DFT results

Crystal, Symmetry, Case, Theory, Remark, Highest-frequency Γ mode without LO–TO splitting [cm⁻¹]
LiPd, P-6m2, +1.5% biaxial strain in the (10-10) plane, PBEsol, without LO-TO splitting, 394